Calculated properties

F$\bar{4}$3m CdSe(100) on a P4/nmm SrTiN$_{2}$(001) substrate | r²SCAN+rVV10 | interface separation energy: 0.860 J/m^2 | closest atomic contact across the interface: 2.19 Å | interface dipole: 1.93 eV